Simulation summary

Si on Ga's site near the interface of amorphous SiO2 on amorphous InGaZnO4 (model 2), 4.2 Å into the amorphous InGaZnO4 from interface 1 by r2SCAN (remark: one site in one model; shallow levels aren't counted) => stable charge across the gap of amorphous InGaZnO4 1 e
oxygen vacancy near the a-Al2O3/a-InGaZnO4 interface, mixed Al/In coordination (2 Al, 1 In), 2.0 Å inside a-Al2O3 from interface 1 by HISS (remark: one site in one model; shallow levels aren't counted; a lower structure may be missing) => stable charge across the gap of amorphous InGaZnO4 2 e
oxygen vacancy near the a-HfO2/a-InGaZnO4 interface, within a-HfO2, 1.8 Å beyond interface 2, first shell of 3 Hf by r2SCAN (remark: one site in one model; shallow levels aren't counted; the defect moves or rebonds away from this site; a lower structure may be missing) => stable charge across the gap of amorphous InGaZnO4 2 e